Calculated properties

[BLYP] AgCuTi (I4mm): calculated energy gap = 0.0 eV
[LDA] galena (PbS) (Fm-3m), (111)-plane biaxial strain: +2%: frequency of the lowest Γ-point optical mode (negative values denote imaginary frequencies) = 57.72 cm⁻¹
[r²SCAN] Ti6Mn3TlIn2 (Cmmm): E_f = -0.1 eV per atom
[r2SCAN+SOC] AlZn2Au3 (Cmmm), P = 10 GPa: DOS near EF (about ±0.2 eV) = 0.195 states/eV per atom